{"compound": "an O vacancy near the interface of nitrided SiO2 on the polar faces of 4H-SiC", "system": "2.3 Å into the amorphous SiO2 from interface 2, the C face, (000-1), of 4H-SiC against nitrided SiO2, at a site bonded to 2 Si", "method": "HSE06 hybrid DFT", "remark": "one site in one model; a metastable level; not converged with the cell's size; this method missed its lab check", "trap energy E_T − E_V for the +2/+1 transition, with E_V of 4H-SiC [eV]": 1.47, "(+2/+1) level below E_C of 4H-SiC [eV]": 1.66, "ε(+2/+1) − E_VBM, a-SiO2 [eV]": 3.76, "conduction band minimum of amorphous SiO2 minus the (+2/+1) charge transition level [eV]": 3.71}